- Pd on Zr's site in amorphous Ru50Zr50, mean over sites: r2SCAN meta-GGA (remark: this method missed its lab check; a learned potential made the glass; some hops end in hardly any well; only 1 site gave a value; sites were chosen for an easy hop of the host's atom) ΔE$_a$ vs Zr self-diffusion, vacancy hop (barrier difference − binding) 0.04 eV
- Ta on Zr's site in amorphous Cu50Zr50, mean over sites: RPBE on r2SCAN geometries (remark: the same calculation in r2SCAN missed its lab check; a learned potential made the glass; only 1 site gave a value; sites were chosen for an easy hop of the host's atom) ΔE$_a$ vs Zr self-diffusion, vacancy hop (barrier difference − binding) 0.70 eV
- Re on Zr's site in amorphous Ni50Zr50, mean over sites: RPBE on r2SCAN geometries (remark: the same calculation in r2SCAN missed its lab check; a learned potential made the glass; some hops differ from the host atom's; only 1 site gave a value; sites were chosen for an easy hop of the host's atom) ΔE$_a$ vs Zr self-diffusion, vacancy hop (barrier difference − binding) 0.99 eV